| compound | system | functional | spin density integrated over the atom's Voronoi cell [electrons] |
|---|---|---|---|
| Si (silicon) | N_{i} defect, charge 0, spin 1/2, about Cs symmetry, nucleus: Si with 4 Si at 2.36 to 2.45 Å, 5.66 Å from the atom with the most spin | r2SCAN on HSE06 geometries | 0.063 |